* Li2TiSiO5 [P4/nmm], gap: HSE06, wavelength: 589, thickness: 500: r2SCAN with independent particles and HSE06's gap, where absorption reaches 1 per μm (remark: by direct transitions alone, 0.51 eV above the indirect gap) absorption onset (α = 1 μm⁻¹) 5.76 eV